Computed values

cubic SrBe13 in Fm-3c
functional: r²SCAN
Bader volume averaged over Sr sites: 16.3 Å³
Bader volume averaged over Be sites: 9.6 Å³